Calculations on MgZrH6 (magnesium zirconium hydride) [R-3m, No. 166] with PET-OMAD-S (machine-learned potential) (remark: without LO-TO splitting) yield a highest phonon wavenumber at q = 0 (without LO–TO splitting) of 1284 cm-1.